DFT results

Within r²SCAN+U, a (100) slab of Sr2MnZrO6 (strontium manganese zirconium oxide) (No. 225) is found to have a surface energy of 1.29 J/m2.
Within DFT (r2SCAN), a (10-10) slab of Hf2S (hafnium sulfide) (No. 194) is found to have a surface energy of 1.84 J/m2.
The (10-13) surface of LuMn6Sn6 (P6/mmm) was studied in DFT (r2SCAN) (remark: perhaps lowered by a distortion), where its surface energy equals 1.03 J/m2.
Within r²SCAN+rVV10, a (102) slab of Sr-Ir-In compound SrIr2In2 (No. 139) is found to have a surface energy of 1.37 J/m2.
Within DFT (r2SCAN), Sc4Sb3Se (010) (No. 65) is found to have a surface energy of 0.56 J/m2.
Within r²SCAN+rVV10, a (21-34) slab of Sc3AlO6 (scandium aluminum oxide) (No. 148) is found to have a surface energy of 1.71 J/m2.
Within DFT (r2SCAN), FeSi-type OsSi (201) (No. 198) is found to have a surface energy of 2.52 J/m2.
A (123) slab of Ag2ZnSnS4 (silver zinc tin sulfide) (No. 82) was studied in DFT (r2SCAN) (remark: may be polar), where its surface energy equals 0.54 J/m2.
Within DFT (r2SCAN), a (001) slab of KMgAs (potassium magnesium arsenide) (No. 129) is found to have a surface energy of 0.17 J/m2.
Within DFT (r2SCAN), the (131) surface of Co2AlB2 (Cmmm) is found to have a surface energy of 1.87 J/m2.
huntite-type DyAl3(BO3)4 (11-23) was studied in DFT (r2SCAN), where its surface energy equals 1.34 J/m2.
A (100) slab of ZrPtGe (zirconium platinum germanide) (No. 62) was studied in DFT (r2SCAN), where its surface energy equals 2.12 J/m2.
InAs2Te (102) (No. 123) was studied in r²SCAN+rVV10 (remark: perhaps lowered by a distortion), where its surface energy equals 0.20 J/m2.
A (001) slab of TlLaF4 (thallium lanthanum fluoride) (No. 123) was studied in DFT (r2SCAN), where its surface energy equals 0.15 J/m2.
Within DFT (r2SCAN), Ba2CdTeO6 (0001) (No. 148) (remark: may be polar) is found to have a surface energy of 1.48 J/m2.
Within DFT (r2SCAN), a (101) slab of Sr-Ir-In compound SrIrIn5 (No. 123) is found to have a surface energy of 0.82 J/m2.
A (111) slab of Mg-Ga compound Mg5Ga6 (No. 65) was studied in DFT (r2SCAN), where its surface energy equals 0.76 J/m2.
The (20-1) surface of Pt2Se3 (C2/m) was studied in DFT (r2SCAN), where its surface energy equals 0.18 J/m2.
A (10-10) slab of BaGa2O4 (barium gallium oxide) (No. 173) was studied in DFT (r2SCAN), where its surface energy equals 1.19 J/m2.
Within DFT (r2SCAN), Cu2AlBSe4 (103) (No. 82) is found to have a surface energy of 0.52 J/m2.
Within DFT (r2SCAN), RbNbTeO6 (103) (No. 74) (remark: may be polar) is found to have a surface energy of 1.13 J/m2.
A (010) slab of Ni2B (nickel boride) (No. 62) (no spin) was studied in DFT (r2SCAN), where its surface energy equals 2.50 J/m2.
A (10-12) slab of MgCd7O8 (magnesium cadmium oxide) (No. 187) was studied in DFT (r2SCAN), where its surface energy equals 0.88 J/m2.
A (10-11) slab of Nb-Au-Al compound Nb2AuAl3 (No. 194) was studied in r²SCAN+rVV10, where its surface energy equals 2.34 J/m2.